First-principles data

With HSEsol+SOC, we obtain for the (11-20) surface of InAlPSb [R3m] (6.3 Å film) an electron affinity of 4.57 eV. With sX-LDA, we obtain for a (010) slab of Cs2NH5 [#8] (thickness t = 8.8 Å) an electron affinity of 0.68 eV. Calculations on a (11-20) slab of ordered In0.2Ga0.8As0.6Sb0.4 [#160] (thickness t = 8.4 Å) with SG4 yield an electron affinity of 3.83 eV. Calculations on a (10-10) slab of calcium tin telluride (CaSn2Te3) [#164] (thickness t = 7.7 Å) with GGA-PBEsol yield an electron affinity of 4.29 eV. With HSE06+D3, we obtain for a nanosheet of Hf3S2Se2Te2 [#5] (2-layer-thick film) an electron affinity of 4.84 eV. With HSE06 hybrid DFT, we obtain for a (311) slab of BaB6 (barium boride) [#221] (thickness t = 5.1 Å) an electron affinity of 2.77 eV. With rev-vdW-DF2, we obtain for a nanosheet of SiSb2Te4 [#166] (2-layer-thick film) an electron affinity of 4.33 eV. With MS0, we obtain for a (100)-oriented film of AgAlO2 (silver aluminum oxide) (approximately 11 Å thick, with Au on the outermost Ag sites) an electron affinity of 4.14 eV. With r2SCAN+D3(BJ), we obtain for the (11-20) surface of In2Ga2AsSb3 [P3m1] (6.6 Å film) an electron affinity of 4.35 eV. Calculations on a (11-20) slab of ordered Rb0.5K2.5P [#156] (thickness t = 11.3 Å) with r2SCAN+D3(BJ)-ATM yield an electron affinity of 1.99 eV. With GGA-PBEsol, we obtain for Cl substituting for O (Cl_O) (site 1 of 3) in a sheet of SnI2O6F2 (substituted fraction x = 1/18) (remark: doubtful) an electron affinity of 5.40 eV. With HISS+SOC, we obtain for a (010) slab of tin platinum oxide (SnPtO4) [#65] (thickness t = 6.6 Å) an electron affinity of 6.22 eV. Calculations on the (001) surface of HgS [P42/mnm] (12.5 Å film) with r2SCAN meta-GGA yield an electron affinity of 5.14 eV. Calculations on a nanosheet of CrCl3 (chromium trichloride) with HSE06 hybrid DFT yield an electron affinity of 4.42 eV. Calculations on a (11-20) slab of potassium iridium sulfide (KIrS2) [#160] (thickness t = 16.6 Å) with r2SCAN meta-GGA yield an electron affinity of 2.77 eV. With r2SCAN+D3(BJ), we obtain for the (11-20) surface of GaAl2N2P [P3m1] (8.3 Å film) an electron affinity of 3.97 eV.